{"formula": "CsCl-type cobalt aluminide", "case": "at 12 GPa", "xc": "DFT (LDA)", "electronic density of states near the Fermi level (within about 0.2 eV) [states/eV per atom]": 0.365, "average electron speed at the Fermi level [10⁵ m/s]": 3.186}
{"formula": "NiS4V2", "sg": "C2/m", "case": "+2.25% shear strain between [100] and [010]", "xc": "DFT (PBE)", "electronic density of states near the Fermi level (within about 0.2 eV) [states/eV per atom]": 0.784, "total energy per atom referenced to zero strain [meV per atom]": 0.965, "σ_shear [GPa]": 0.929}